Relaxed structures from a DFT study of Pb on Hf's site in HfZrO4 (P21)

They can include metastable forms and reference structures, such as a clean host or a free molecule. Learned potentials proposed many of the starting structures, and made any amorphous part.

A periodic cell (Hf31O128PbZr32, charge +2), relaxed in r2SCAN:
192
Lattice="10.1016 -10.1551 -0.0009 -10.1016 -10.1551 0.0009 -10.097 0 -10.5312" pbc="T T T"
Pb -18.908 -10.256 -10.475
Hf -8.832 -15.295 -10.39
Hf -13.991 -15.237 -10.366
Hf -13.971 -10.156 -10.361
Hf -8.925 -10.176 -10.356
Hf -3.902 -10.151 -10.36
Hf -13.962 -5.074 -10.359
Hf -8.93 -5.05 -10.352
O -2.893 -6.887 -9.857
O -7.892 -17.062 -9.754
O -12.949 -11.978 -9.837
O -7.895 -11.976 -9.827
O -2.851 -11.946 -9.824
O -12.942 -6.879 -9.831
O -7.903 -6.865 -9.832
O -7.891 -1.97 -9.807
O -10.296 -14.163 -9.331
O -5.228 -13.944 -9.328
O -15.353 -8.875 -9.305
O -10.3 -8.906 -9.328
O -5.249 -8.882 -9.33
O -5.247 -3.812 -9.329
O -10.308 -3.72 -9.309
O -0.202 -11.202 -9.152
O -10.415 -18.269 -9.137
O -10.371 -16.753 -9.108
O -5.211 -16.483 -9.128
O -10.282 -11.508 -9.119
O -15.343 -11.424 -9.141
O -5.235 -11.414 -9.134
O -10.282 -6.322 -9.136
O -5.246 -6.346 -9.127
O -7.994 -19.642 -8.596
O -7.917 -14.554 -8.615
O -12.999 -14.543 -8.609
O -2.884 -14.515 -8.606
O -13 -9.469 -8.6
O -7.945 -9.452 -8.609
O -2.88 -9.444 -8.62
O -7.97 -4.383 -8.576
Zr -13.964 -12.695 -8.073
Zr -8.893 -12.739 -8.058
Zr -3.878 -12.679 -8.072
Zr -13.945 -7.609 -8.058
Zr -8.921 -7.607 -8.069
Zr -3.887 -7.605 -8.066
Zr -8.926 -2.514 -8.027
Zr -8.714 -17.856 -7.84
Zr -11.344 -15.244 -7.656
Zr -6.178 -15.177 -7.728
Zr -16.292 -10.161 -7.722
Zr -11.274 -10.172 -7.736
Zr -6.245 -10.146 -7.729
Zr -11.276 -5.066 -7.729
Zr -6.245 -5.073 -7.733
Zr -1.284 -10.18 -7.614
O -7.099 -16.986 -7.156
O -12.26 -12.009 -7.184
O -7.204 -12 -7.192
O -2.159 -11.989 -7.163
O -12.232 -6.917 -7.202
O -7.213 -6.918 -7.181
O -2.178 -6.907 -7.157
O -7.218 -1.807 -7.168
O -9.926 -13.985 -6.66
O -4.841 -13.942 -6.656
O -14.974 -8.882 -6.65
O -9.916 -8.893 -6.673
O -4.871 -8.883 -6.671
O -9.91 -3.81 -6.656
O -4.868 -3.805 -6.668
O 0.14 -8.927 -6.64
O -9.879 -16.527 -6.459
O -4.801 -16.483 -6.472
O -14.968 -11.412 -6.476
O -9.893 -11.436 -6.466
O -4.853 -11.418 -6.468
O -9.895 -6.348 -6.464
O -4.861 -6.345 -6.463
O 0.18 -11.443 -6.443
O 2.753 -9.279 -6.072
O -7.245 -14.476 -5.973
O -2.181 -14.498 -5.962
O -12.294 -9.429 -5.975
O -7.247 -9.42 -5.958
O -7.248 -4.335 -5.958
O -2.207 -4.347 -5.965
O -2.237 -9.4 -5.922
Hf -6.179 -17.737 -5.414
Hf -11.261 -12.691 -5.435
Hf -6.217 -12.694 -5.43
Hf -1.166 -12.716 -5.398
Hf -11.275 -7.619 -5.444
Hf -6.223 -7.618 -5.441
Hf -1.17 -7.614 -5.403
Hf -6.222 -2.548 -5.431
Hf -8.911 -15.234 -5.092
Hf -3.854 -15.225 -5.095
Hf -13.966 -10.163 -5.101
Hf -8.925 -10.157 -5.103
Hf -3.907 -10.16 -5.074
Hf 1.167 -10.158 -5.079
Hf -8.917 -5.086 -5.095
Hf -3.892 -5.09 -5.084
O -2.866 -17.05 -4.592
O -7.887 -11.948 -4.558
O -2.841 -11.947 -4.558
O 2.218 -11.932 -4.563
O 2.214 -6.868 -4.572
O -2.84 -1.794 -4.568
O -7.89 -6.877 -4.549
O -2.845 -6.873 -4.548
O -5.24 -13.965 -4.061
O -0.176 -13.963 -4.056
O -10.298 -8.89 -4.073
O -5.252 -8.882 -4.058
O -0.202 -8.893 -4.054
O 4.839 -8.896 -4.077
O -5.245 -3.811 -4.065
O -0.192 -3.818 -4.07
O -5.239 -16.497 -3.879
O -0.181 -16.503 -3.862
O -10.279 -11.438 -3.884
O -5.227 -11.434 -3.866
O 4.873 -11.428 -3.871
O -5.232 -6.352 -3.855
O -0.175 -6.352 -3.864
O -0.174 -11.43 -3.849
O -2.911 -19.599 -3.353
O -2.872 -14.508 -3.358
O 2.169 -9.447 -3.367
O -7.936 -14.524 -3.35
O 2.168 -14.521 -3.34
O -2.906 -9.466 -3.319
O -7.947 -9.447 -3.324
O -2.891 -4.374 -3.346
Zr -3.927 -17.775 -2.835
Zr -8.904 -12.706 -2.817
Zr -3.848 -12.692 -2.799
Zr 1.194 -12.682 -2.785
Zr -8.908 -7.606 -2.805
Zr -3.852 -7.61 -2.784
Zr 1.184 -7.615 -2.793
Zr -3.876 -2.54 -2.807
Zr -6.235 -15.233 -2.464
Zr -1.155 -15.185 -2.489
Zr -11.306 -10.176 -2.532
Zr 3.862 -10.157 -2.466
Zr -6.202 -10.148 -2.496
Zr -6.222 -5.066 -2.476
Zr -1.174 -5.075 -2.472
Zr -1.188 -10.164 -2.445
O -2.222 -17.01 -2.018
O -2.134 -12.026 -1.905
O 2.902 -11.99 -1.917
O -7.234 -11.95 -1.889
O -7.242 -6.866 -1.867
O -2.146 -6.911 -1.914
O 2.899 -6.925 -1.935
O -2.17 -1.837 -1.936
O -4.864 -13.968 -1.405
O 0.206 -13.964 -1.398
O -9.985 -8.876 -1.42
O -4.857 -8.87 -1.387
O 0.186 -8.894 -1.402
O 5.222 -8.888 -1.407
O -4.87 -3.802 -1.401
O 0.182 -3.816 -1.401
O -9.953 -11.464 -1.271
O -4.868 -16.503 -1.208
O 0.161 -16.499 -1.204
O -4.838 -11.422 -1.218
O 0.194 -11.437 -1.184
O 5.251 -11.419 -1.201
O -4.844 -6.331 -1.201
O 0.206 -6.343 -1.196
O -2.201 -14.527 -0.708
O 2.868 -14.49 -0.694
O -7.133 -9.376 -0.726
O -2.2 -9.421 -0.691
O 2.839 -9.427 -0.703
O 7.883 -9.416 -0.723
O 2.859 -4.36 -0.709
O -2.198 -4.331 -0.703
Hf -1.339 -17.751 -0.386
Hf -1.163 -12.75 -0.153
Hf -6.186 -12.722 -0.189
Hf 3.888 -12.68 -0.169
Hf -1.161 -7.62 -0.169
Hf 3.858 -7.616 -0.17
Hf -1.216 -2.547 -0.189
Hf -6.19 -7.57 -0.145

A periodic cell (Hf31O128PbZr32, charge -2), relaxed in r2SCAN:
192
Lattice="10.1016 -10.1551 -0.0009 -10.1016 -10.1551 0.0009 -10.097 0 -10.5312" pbc="T T T"
Hf -13.966 -15.246 -10.361
Hf -8.924 -15.219 -10.36
Pb -18.931 -10.179 -10.435
Hf -3.876 -10.168 -10.358
Hf -13.973 -10.131 -10.38
Hf -8.92 -10.149 -10.363
Hf -13.973 -5.057 -10.353
Hf -8.911 -5.087 -10.357
O -7.87 -17.006 -9.831
O -12.954 -11.954 -9.835
O -7.904 -11.951 -9.833
O -2.886 -11.989 -9.844
O -12.94 -6.867 -9.839
O -7.903 -6.922 -9.848
O -2.845 -6.883 -9.83
O -7.865 -2.169 -9.755
O -5.248 -13.952 -9.332
O -10.291 -13.929 -9.331
O -10.281 -8.885 -9.332
O -5.252 -8.884 -9.332
O -15.294 -8.845 -9.331
O -10.311 -3.868 -9.337
O -5.237 -3.821 -9.331
O -15.345 -11.409 -9.152
O -5.204 -16.471 -9.112
O -10.259 -16.438 -9.139
O -10.282 -11.411 -9.136
O -5.253 -11.422 -9.124
O -0.381 -8.757 -9.148
O -10.283 -6.373 -9.13
O -5.223 -6.354 -9.125
O -0.299 -11.555 -9.047
O -12.988 -14.522 -8.61
O -7.936 -14.504 -8.604
O -2.892 -14.525 -8.6
O -7.94 -9.463 -8.601
O -2.947 -9.507 -8.574
O -12.978 -9.442 -8.616
O -7.997 -4.53 -8.54
O -7.831 -19.449 -8.435
Zr -8.929 -17.746 -8.058
Zr -13.976 -12.679 -8.077
Zr -8.915 -12.673 -8.066
Zr -3.866 -12.673 -8.062
Zr -13.963 -7.599 -8.067
Zr -8.903 -7.606 -8.068
Zr -3.848 -7.627 -8.066
Zr -8.93 -2.575 -8.062
Zr -11.278 -15.215 -7.737
Zr -6.238 -15.218 -7.72
Zr -16.312 -10.132 -7.714
Zr -11.278 -10.142 -7.742
Zr -6.223 -10.138 -7.729
Zr -1.156 -10.139 -7.74
Zr -11.279 -5.08 -7.74
Zr -6.23 -5.085 -7.733
O -12.256 -11.988 -7.202
O -7.206 -11.978 -7.181
O -12.243 -6.919 -7.198
O -7.176 -6.944 -7.193
O -2.15 -6.9 -7.193
O -7.221 -1.805 -7.168
O -7.217 -17.011 -7.145
O -2.194 -11.992 -7.149
O -9.916 -13.953 -6.668
O -4.87 -13.953 -6.665
O -14.951 -8.869 -6.656
O -9.914 -8.883 -6.693
O -4.862 -8.876 -6.657
O -9.932 -3.821 -6.655
O -4.87 -3.801 -6.675
O 0.229 -8.88 -6.611
O -9.91 -16.484 -6.459
O -4.84 -16.491 -6.462
O -14.936 -11.424 -6.467
O -9.895 -11.416 -6.489
O -4.858 -11.411 -6.465
O 0.192 -11.42 -6.451
O -9.894 -6.349 -6.467
O -4.845 -6.342 -6.465
O -7.253 -14.468 -5.953
O -2.199 -14.504 -5.965
O -12.3 -9.418 -5.972
O -7.239 -9.413 -5.957
O -2.191 -9.397 -5.974
O -7.251 -4.333 -5.964
O -2.201 -4.324 -5.968
O 2.902 -9.428 -5.885
Hf -6.231 -2.526 -5.451
Hf -6.223 -17.76 -5.429
Hf -11.275 -12.678 -5.448
Hf -6.216 -12.68 -5.428
Hf -1.173 -12.691 -5.44
Hf -11.27 -7.616 -5.443
Hf -6.214 -7.611 -5.433
Hf -1.153 -7.616 -5.438
Hf -8.921 -15.225 -5.089
Hf -3.871 -15.228 -5.096
Hf -8.921 -10.151 -5.105
Hf -3.858 -10.153 -5.104
Hf -13.983 -10.142 -5.095
Hf 1.185 -10.15 -5.094
Hf -8.931 -5.07 -5.098
Hf -3.875 -5.064 -5.103
O -2.844 -17.032 -4.569
O 2.198 -11.965 -4.559
O -7.895 -11.949 -4.555
O -2.836 -11.946 -4.557
O -7.898 -6.866 -4.586
O -2.83 -6.859 -4.584
O 2.206 -6.867 -4.554
O -2.852 -1.79 -4.573
O -5.244 -13.959 -4.066
O -0.199 -13.957 -4.062
O -10.282 -8.884 -4.132
O -5.227 -8.875 -4.063
O 4.856 -8.869 -4.054
O -5.255 -3.801 -4.079
O -0.2 -3.799 -4.067
O -0.19 -8.874 -4.049
O -5.222 -16.498 -3.863
O -0.185 -16.496 -3.864
O -10.301 -11.416 -3.931
O -5.212 -11.427 -3.879
O -0.177 -11.418 -3.857
O 4.858 -11.411 -3.876
O -5.229 -6.333 -3.874
O -0.173 -6.338 -3.86
O -2.907 -19.591 -3.354
O -2.863 -9.439 -3.366
O -7.946 -14.529 -3.335
O -2.887 -14.521 -3.346
O 2.15 -14.524 -3.346
O -7.949 -9.451 -3.328
O 2.144 -9.455 -3.321
O -2.9 -4.379 -3.343
Zr -3.865 -17.756 -2.791
Zr -8.942 -12.67 -2.801
Zr -3.86 -12.681 -2.805
Zr 1.181 -12.682 -2.799
Zr -8.918 -7.599 -2.812
Zr -3.838 -7.58 -2.817
Zr 1.184 -7.606 -2.792
Zr -3.893 -2.528 -2.804
Zr -6.236 -15.234 -2.474
Zr -1.182 -15.22 -2.454
Zr -11.31 -10.173 -2.506
Zr -6.18 -10.112 -2.471
Zr -1.173 -10.14 -2.466
Zr 3.867 -10.139 -2.47
Zr -6.236 -5.053 -2.475
Zr -1.178 -5.072 -2.465
O -2.194 -17.012 -1.907
O -7.234 -11.952 -1.886
O -2.146 -11.988 -1.931
O 2.888 -11.986 -1.926
O -7.208 -6.86 -1.934
O -2.13 -6.922 -1.927
O 2.91 -6.934 -1.937
O -2.262 -1.831 -1.902
O -10.109 -8.769 -1.578
O -4.858 -13.967 -1.412
O 0.178 -13.948 -1.4
O -4.681 -8.851 -1.417
O 0.199 -8.884 -1.398
O 5.233 -8.88 -1.403
O 0.205 -3.858 -1.395
O -4.874 -3.788 -1.402
O 0.046 -1.393 -1.379
O -4.857 -16.499 -1.199
O 0.203 -16.476 -1.194
O -4.829 -11.411 -1.23
O 0.205 -11.417 -1.2
O 5.212 -11.408 -1.198
O 0.206 -6.361 -1.194
O -4.834 -6.305 -1.215
O -6.955 -9.296 -0.798
O -2.203 -14.477 -0.693
O 2.85 -14.477 -0.705
O -2.148 -9.448 -0.679
O 2.859 -9.423 -0.695
O 7.882 -9.428 -0.685
O -2.199 -4.354 -0.705
O 2.891 -4.41 -0.698
Hf -1.167 -17.789 -0.171
Hf -6.203 -12.727 -0.194
Hf -1.174 -12.678 -0.171
Hf 3.873 -12.687 -0.167
Hf -6.182 -7.565 -0.181
Hf -1.164 -7.622 -0.163
Hf 3.887 -7.619 -0.171
Hf -1.184 -2.554 -0.167

A periodic cell (Hf31O128PbZr32, charge -1, atomic moments summing to 0.9 μB), relaxed in r2SCAN:
192
Lattice="10.1016 -10.1551 -0.0009 -10.1016 -10.1551 0.0009 -10.097 0 -10.5312" pbc="T T T"
Hf -13.967 -15.241 -10.362
Hf -8.924 -15.22 -10.361
Pb -18.951 -10.185 -10.402
Hf -3.876 -10.158 -10.36
Hf -13.974 -10.139 -10.372
Hf -8.921 -10.148 -10.363
Hf -13.974 -5.061 -10.356
Hf -8.917 -5.081 -10.36
O -7.884 -17.018 -9.833
O -2.874 -11.976 -9.842
O -12.95 -11.949 -9.834
O -7.9 -11.95 -9.834
O -12.943 -6.867 -9.835
O -7.899 -6.897 -9.843
O -2.845 -6.879 -9.832
O -7.872 -2.049 -9.78
O -5.247 -13.953 -9.332
O -10.291 -13.938 -9.332
O -15.31 -8.854 -9.33
O -10.288 -8.881 -9.334
O -5.25 -8.88 -9.334
O -10.305 -3.843 -9.333
O -5.236 -3.812 -9.335
O -0.318 -8.799 -9.212
O -10.268 -16.456 -9.136
O -5.216 -16.479 -9.121
O -0.256 -11.509 -9.075
O -15.338 -11.411 -9.144
O -10.281 -11.412 -9.133
O -5.244 -11.42 -9.126
O -10.281 -6.36 -9.13
O -5.225 -6.349 -9.126
O -12.989 -14.521 -8.611
O -7.939 -14.513 -8.607
O -2.892 -14.523 -8.604
O -7.941 -9.454 -8.606
O -2.928 -9.485 -8.587
O -12.984 -9.444 -8.612
O -7.972 -4.459 -8.568
O -7.877 -19.512 -8.489
Zr -8.929 -17.743 -8.059
Zr -13.971 -12.681 -8.072
Zr -8.915 -12.675 -8.066
Zr -3.866 -12.675 -8.063
Zr -13.963 -7.6 -8.067
Zr -8.908 -7.604 -8.067
Zr -3.854 -7.619 -8.066
Zr -8.92 -2.563 -8.05
Zr -11.281 -15.215 -7.736
Zr -6.236 -15.218 -7.725
Zr -16.311 -10.139 -7.717
Zr -11.279 -10.142 -7.739
Zr -6.227 -10.14 -7.733
Zr -1.167 -10.136 -7.732
Zr -11.281 -5.075 -7.738
Zr -6.228 -5.078 -7.733
O -7.212 -17.034 -7.166
O -12.255 -11.987 -7.197
O -7.205 -11.981 -7.186
O -2.176 -11.988 -7.168
O -12.248 -6.914 -7.196
O -7.189 -6.926 -7.192
O -2.15 -6.904 -7.193
O -7.212 -1.815 -7.173
O -9.917 -13.953 -6.67
O -4.869 -13.954 -6.668
O -14.956 -8.873 -6.661
O -9.916 -8.881 -6.686
O -4.866 -8.878 -6.666
O -9.927 -3.816 -6.658
O -4.868 -3.801 -6.673
O 0.21 -8.877 -6.63
O -9.907 -16.486 -6.462
O -4.846 -16.492 -6.466
O -14.942 -11.421 -6.466
O -9.898 -11.416 -6.478
O -4.855 -11.413 -6.466
O 0.194 -11.419 -6.454
O -9.898 -6.345 -6.466
O -4.848 -6.342 -6.465
O -7.252 -14.477 -5.96
O -2.2 -14.497 -5.967
O -12.301 -9.415 -5.97
O -7.245 -9.411 -5.962
O -2.196 -9.4 -5.969
O -7.251 -4.332 -5.965
O -2.201 -4.327 -5.967
O 2.883 -9.42 -5.919
Hf -6.224 -17.761 -5.432
Hf -11.274 -12.681 -5.443
Hf -6.218 -12.685 -5.435
Hf -1.173 -12.689 -5.438
Hf -11.272 -7.613 -5.442
Hf -6.218 -7.611 -5.436
Hf -1.16 -7.611 -5.436
Hf -6.227 -2.53 -5.443
Hf -8.924 -15.225 -5.093
Hf -3.873 -15.227 -5.098
Hf -3.865 -10.151 -5.105
Hf -13.982 -10.143 -5.095
Hf -8.924 -10.149 -5.103
Hf 1.18 -10.147 -5.094
Hf -8.93 -5.07 -5.097
Hf -3.875 -5.068 -5.1
O -2.847 -17.03 -4.57
O 2.202 -11.957 -4.562
O -7.893 -11.947 -4.561
O -2.841 -11.946 -4.562
O -7.897 -6.867 -4.579
O -2.838 -6.864 -4.575
O 2.205 -6.868 -4.56
O -2.848 -1.788 -4.569
O -5.244 -13.957 -4.068
O -0.196 -13.954 -4.064
O -10.288 -8.88 -4.112
O -5.234 -8.878 -4.071
O -0.195 -8.874 -4.055
O 4.853 -8.872 -4.061
O -5.25 -3.801 -4.074
O -0.196 -3.799 -4.07
O -5.227 -16.496 -3.864
O -0.184 -16.493 -3.865
O -10.292 -11.417 -3.901
O -5.218 -11.425 -3.876
O -0.178 -11.415 -3.859
O 4.864 -11.414 -3.871
O -5.229 -6.337 -3.868
O -0.176 -6.337 -3.862
O -2.906 -19.59 -3.352
O -2.881 -9.442 -3.355
O -7.945 -14.524 -3.34
O -2.888 -14.521 -3.347
O 2.153 -14.524 -3.344
O 2.149 -9.45 -3.33
O -7.946 -9.449 -3.331
O -2.896 -4.373 -3.344
Zr -3.869 -17.754 -2.795
Zr -8.927 -12.675 -2.804
Zr -3.858 -12.682 -2.805
Zr 1.183 -12.679 -2.799
Zr -8.918 -7.595 -2.81
Zr -3.851 -7.591 -2.808
Zr 1.184 -7.605 -2.795
Zr -3.881 -2.528 -2.803
Zr -6.236 -15.229 -2.472
Zr -1.182 -15.217 -2.46
Zr -11.307 -10.155 -2.499
Zr -6.199 -10.131 -2.486
Zr -1.178 -10.139 -2.467
Zr 3.867 -10.14 -2.47
Zr -6.235 -5.059 -2.472
Zr -1.18 -5.068 -2.468
O -2.182 -17.027 -1.916
O -7.221 -11.964 -1.903
O -2.147 -11.986 -1.929
O 2.891 -11.984 -1.925
O -7.205 -6.883 -1.927
O -2.142 -6.914 -1.927
O 2.902 -6.922 -1.933
O -2.207 -1.836 -1.916
O -10.049 -8.799 -1.529
O -4.86 -13.965 -1.412
O 0.181 -13.948 -1.402
O -4.784 -8.861 -1.416
O 0.189 -8.881 -1.4
O 5.23 -8.879 -1.405
O -4.871 -3.794 -1.403
O 0.191 -3.829 -1.403
O -9.997 -11.491 -1.309
O -4.857 -16.497 -1.199
O 0.2 -16.478 -1.198
O -4.832 -11.415 -1.222
O 0.2 -11.414 -1.2
O 5.23 -11.412 -1.201
O -4.84 -6.319 -1.207
O 0.201 -6.35 -1.198
O -2.202 -14.479 -0.696
O 2.851 -14.482 -0.703
O -7.045 -9.356 -0.75
O -2.179 -9.425 -0.692
O 2.853 -9.416 -0.699
O 7.885 -9.42 -0.696
O 2.874 -4.378 -0.701
O -2.2 -4.348 -0.703
Hf -1.17 -17.776 -0.175
Hf -6.199 -12.715 -0.191
Hf -1.172 -12.681 -0.171
Hf 3.876 -12.686 -0.169
Hf -6.195 -7.574 -0.171
Hf -1.169 -7.615 -0.167
Hf 3.882 -7.615 -0.172
Hf -1.186 -2.552 -0.164

A periodic cell (Hf15O64PbZr16, charge +2), relaxed in r2SCAN with forces of up to 0.23 eV/Å left:
96
Lattice="-0.0046 0 10.5321 10.0993 0 5.2652 -0.0023 10.1551 5.266" pbc="T T T"
O 2.16 0.741 1.878
Zr 1.247 2.499 2.506
Zr 3.883 0.06 2.818
O 2.917 3.245 3.333
O 0.152 6.284 3.818
O 0.187 1.261 3.943
O 5.233 1.29 3.884
O 0.217 3.803 4.056
O 2.83 0.768 4.545
O 7.888 0.783 4.542
O 2.839 5.816 4.53
Hf 3.871 2.55 5.104
Hf 6.258 0.008 5.429
Hf 1.151 5.127 5.399
Hf 1.175 0.011 5.456
O 2.173 3.271 5.938
O 7.272 3.281 5.971
O 2.155 8.113 6.097
O 4.856 1.268 6.451
O 4.828 6.332 6.473
O 9.672 1.271 6.625
O 4.872 3.788 6.665
O 7.133 0.631 7.247
O 2.169 0.735 7.199
O 2.149 5.619 7.188
O 7.189 5.768 7.2
Zr 6.257 2.522 7.725
Zr 1.198 2.592 7.716
Zr 6.196 7.626 7.709
Zr 3.927 0.033 8
Zr 8.913 4.992 8.001
Zr 1.413 7.356 7.983
Zr 3.924 5.037 8.057
Zr 8.795 0.026 8.313
O 7.972 3.171 8.608
O 2.904 3.265 8.637
O 7.905 8.306 8.566
O 2.95 8.42 8.657
O 0.193 1.265 9.145
O 5.278 1.289 9.137
O 0.11 6.295 9.181
O 5.209 6.353 9.153
O 0.206 3.807 9.296
O 5.26 3.829 9.324
O 0.196 8.851 9.312
O 5.281 8.909 9.319
O 2.689 6.013 9.676
O 3.054 0.774 9.791
O 7.897 5.731 9.795
O 7.867 0.774 9.946
Hf 8.802 7.475 10.25
Hf 3.92 2.582 10.378
Hf 8.954 2.59 10.405
Hf 3.915 7.659 10.374
Hf 1.174 5.041 10.699
Hf 6.204 5.067 10.723
O 2.246 3.318 11.241
O 7.282 8.345 11.231
O 7.252 3.295 11.251
O 2.224 8.384 11.27
O 4.833 6.343 11.732
O 9.751 9.95 11.679
O 4.856 1.298 11.758
O 9.892 1.3 11.779
O 9.936 6.603 11.778
O 4.887 3.818 11.932
O 9.901 3.907 11.902
O 4.877 8.869 11.916
O 2.179 5.803 12.407
O 7.212 5.824 12.423
O 7.169 0.675 12.485
Zr 6.233 2.535 13.011
Zr 1.172 7.591 12.967
Zr 6.232 7.631 12.995
Zr 8.899 0.005 13.325
Zr 3.868 5.078 13.322
Zr 8.885 5.114 13.323
O 7.944 3.277 13.862
O 7.95 8.311 13.892
O 2.779 8.435 13.99
O 5.212 6.36 14.39
O 5.244 3.82 14.595
O 0.109 8.782 14.572
O 5.233 8.887 14.56
O 7.858 5.812 15.089
Hf 8.909 2.551 15.546
Hf 3.893 7.583 15.608
Hf 8.903 7.587 15.655
Pb 1.444 9.941 15.747
Hf 6.216 5.061 15.972
Hf 6.155 10.152 15.992
O 7.202 8.337 16.48
O 9.89 6.282 16.99
O 9.937 3.683 17.175
O 4.802 8.894 17.169
O 9.901 8.867 17.189

A periodic cell (Hf15O64PbZr16, charge +2), relaxed in HSE06 with forces of up to 0.10 eV/Å left:
96
Lattice="-0.0046 0 10.5321 10.0993 0 5.2652 -0.0023 10.1551 5.266" pbc="T T T"
O 2.105 0.678 1.921
Zr 1.378 2.442 2.701
O 2.981 3.319 3.384
O 0.131 1.214 3.885
O 5.211 1.271 3.874
O 0.179 6.329 3.87
O 0.218 3.788 4.074
O 7.906 0.724 4.531
O 2.748 0.867 4.461
O 2.872 5.809 4.546
Hf 3.916 2.569 5.134
Hf 1.19 5.111 5.458
O 2.207 3.303 5.992
O 7.205 3.255 5.955
O 2.19 8.205 5.993
O 4.867 1.258 6.474
O 4.867 6.34 6.477
O 9.79 2.081 6.67
O 4.865 3.801 6.692
O 2.186 0.74 7.17
O 7.237 0.712 7.191
O 2.152 5.804 7.222
O 7.239 5.799 7.19
Zr 6.239 2.539 7.745
Zr 1.186 2.551 7.721
Zr 6.224 7.611 7.72
Zr 1.172 7.653 7.776
Zr 3.868 5.091 8.052
Zr 8.88 5.064 8.142
Zr 3.883 10.145 8.085
O 7.913 3.276 8.641
O 7.91 8.322 8.609
O 2.86 8.369 8.64
O 2.822 3.308 8.664
O 0.129 1.27 9.109
O 5.227 1.282 9.12
O 0.198 6.344 9.125
O 5.231 6.356 9.119
O 0.153 3.814 9.305
O 5.223 3.825 9.309
O 5.223 8.904 9.317
O 0.162 8.848 9.361
O 2.942 0.762 9.782
O 2.874 5.823 9.826
O 7.912 5.816 9.822
O 7.858 0.743 9.866
Hf 8.899 7.626 10.348
Hf 8.917 2.538 10.385
Hf 3.877 2.576 10.363
Hf 3.889 7.614 10.368
Hf 1.271 5 10.663
Hf 6.219 5.066 10.7
Hf 1.169 10.129 10.717
Hf 6.225 10.149 10.708
O 7.21 3.26 11.221
O 2.194 3.252 11.328
O 2.216 8.367 11.254
O 7.248 8.362 11.253
O 9.896 1.239 11.748
O 4.876 6.356 11.745
O 4.813 1.274 11.761
O 9.901 6.44 11.764
O 4.857 3.822 11.928
O 9.91 3.829 11.931
O 4.876 8.878 11.93
O 9.903 9.123 11.92
O 2.208 5.79 12.437
O 7.229 5.818 12.433
O 7.181 0.705 12.468
Zr 6.173 2.535 12.968
Zr 1.219 7.554 12.995
Zr 6.228 7.61 12.987
Zr 3.908 5.114 13.336
Zr 8.935 5.132 13.301
Zr 3.889 10.151 13.297
Zr 8.806 10.089 13.474
O 7.875 3.304 13.77
O 7.937 8.288 13.914
O 2.853 8.357 13.894
O 5.251 6.357 14.393
O 0.154 8.846 14.534
O 5.271 3.823 14.587
O 5.239 8.89 14.569
O 7.916 5.766 15.08
Hf 8.767 2.558 15.404
Hf 3.898 7.59 15.616
Hf 8.931 7.522 15.68
Pb 1.281 10.049 15.858
Hf 6.232 5.072 15.974
Hf 6.177 10.143 15.985
O 7.233 8.337 16.506
O 9.921 6.135 17.008
O 9.827 3.549 17.226
O 9.914 8.784 17.216
O 4.839 8.882 17.205
Zr 8.889 10.112 18.542

A periodic cell (Hf15O64PbZr16), relaxed in HSE06 with forces of up to 0.13 eV/Å left:
96
Lattice="-0.0046 0 10.5321 10.0993 0 5.2652 -0.0023 10.1551 5.266" pbc="T T T"
O 2.19 0.743 1.963
Zr 1.175 2.56 2.47
Zr 3.885 0.007 2.809
O 2.879 3.26 3.339
O 0.181 1.281 3.855
O 5.233 1.279 3.853
O 0.179 6.359 3.853
O 0.188 3.82 4.056
O 2.868 0.736 4.568
O 7.903 0.737 4.556
O 2.871 5.799 4.558
Hf 3.87 2.545 5.095
Hf 1.175 0.008 5.433
Hf 6.232 0.006 5.433
Hf 1.177 5.088 5.436
O 2.185 3.275 5.965
O 7.238 3.272 5.97
O 2.199 8.236 5.991
O 4.859 1.275 6.472
O 9.883 1.29 6.496
O 4.864 6.349 6.473
O 4.87 3.811 6.682
O 2.166 0.723 7.197
O 7.208 0.71 7.195
O 2.156 5.766 7.211
O 7.223 5.801 7.189
Zr 6.234 2.543 7.734
Zr 1.178 2.554 7.727
Zr 6.233 7.624 7.728
Zr 1.18 7.604 7.757
Zr 3.87 0.001 8.042
Zr 8.913 0.013 8.072
Zr 3.866 5.081 8.066
Zr 8.918 5.09 8.062
O 2.874 3.264 8.612
O 7.929 3.26 8.6
O 2.874 8.343 8.615
O 7.929 8.331 8.605
O 0.129 1.309 9.062
O 5.222 1.281 9.116
O 0.17 6.351 9.126
O 5.227 6.358 9.116
O 0.183 3.824 9.324
O 5.238 3.82 9.324
O 0.183 8.893 9.33
O 5.24 8.894 9.318
O 2.911 0.741 9.818
O 7.903 0.742 9.821
O 2.856 5.821 9.826
O 7.909 5.812 9.825
Hf 8.922 2.546 10.36
Hf 3.876 2.565 10.371
Hf 3.872 7.62 10.361
Hf 8.91 7.609 10.373
Hf 6.213 0.011 10.692
Hf 1.171 5.082 10.701
Hf 6.223 5.086 10.701
O 2.185 3.279 11.238
O 7.235 3.281 11.237
O 7.226 8.345 11.233
O 2.191 8.357 11.245
O 4.862 1.286 11.74
O 9.907 1.274 11.719
O 9.901 6.339 11.746
O 4.857 6.353 11.741
O 4.867 3.82 11.943
O 9.914 3.812 11.942
O 4.866 8.888 11.938
O 9.898 8.862 11.963
O 7.208 0.728 12.45
O 2.165 5.799 12.459
O 7.218 5.803 12.453
Zr 6.226 2.551 12.996
Zr 1.182 7.625 12.993
Zr 6.232 7.625 12.997
Zr 8.899 0.017 13.309
Zr 3.857 5.083 13.332
Zr 8.91 5.084 13.33
O 7.915 3.271 13.873
O 2.867 8.346 13.884
O 7.925 8.335 13.873
O 5.229 6.351 14.38
O 5.233 3.815 14.587
O 0.165 8.893 14.572
O 5.242 8.894 14.574
O 7.903 5.816 15.091
Hf 8.918 2.542 15.617
Hf 3.889 7.604 15.613
Hf 8.913 7.623 15.632
Hf 6.226 5.074 15.967
Pb 1.203 10.119 15.97
O 7.234 8.364 16.506
O 9.908 6.359 17.006
O 9.914 3.825 17.209
O 4.86 8.897 17.202
O 9.916 8.894 17.21
